Simulation summary

DFT-r2SCAN gives cotunnite-type CaH2 (Pnma) a K_0 of 49 GPa.
DFT-PBEsol predicts that Na2Li2HfO4 (C2/m, #12) has a K_0 of 74 GPa.
DFT-PBEsol predicts that LaY3Ag4Te8 (P1, #1) has a K_0 of 45 GPa.
PET-OMat-S (machine-learned potential) gives InB4P4Sb (I-4) a K_0 of 116 GPa.
PBEsol+D3 gives SrTlO6I (P312) a K_0 of 80 GPa.
DFT-PBEsol predicts that HgAlAsSe (R3m, #160) has a K_0 of 61 GPa.
PET-OMAD-S+D3(BJ) (machine-learned potential) gives ordered CdBr0.75Cl1.25 (Pm, #6) a K_0 of 25 GPa.
PET-OMAD-S (machine-learned potential) predicts that La2PbSnO6 (R-3, #148) has a K_0 of 93 GPa.
DFT-PBEsol predicts that B3P2Bi (P3m1, #156) has a K_0 of 128 GPa.
MACE-MPA-0 (machine-learned potential) predicts that IrGa2 (Immm, #71) has a K_0 of 117 GPa.
PET-OMAD-S (machine-learned potential) predicts that In2AgZn (Pm) has a K_0 of 60 GPa.
DFT-PBEsol predicts that Nb3W2V (P4/mmm) has a K_0 of 226 GPa.
DFT-PBEsol gives Rh3In4 (Cmmm) a K_0 of 143 GPa.
PET-MAD-S 1.6 (machine-learned potential) predicts that Cd2Sn2As2BiSb (C2, #5) has a K_0 of 45 GPa.
MACE-MPA-0 (machine-learned potential) gives Sn4MgSe2Te3 (R3m, #160) a K_0 of 31 GPa.
DFT-PBEsol gives Cu5Ga (Cmmm) a K_0 of 157 GPa.